Rb3Mn2Br7 (I4/mmm); r2SCAN+U+rVV10; elastic shear modulus 10.0 GPa; modulus of elasticity in tension 26.4 GPa; lateral contraction ratio ν 0.32; density ρ 3.96 g/cm³; bulk modulus 23.9 GPa; universal elastic anisotropy index 1.1
BF3 (P2_1/c); r2SCAN+rVV10; incompressibility 11 GPa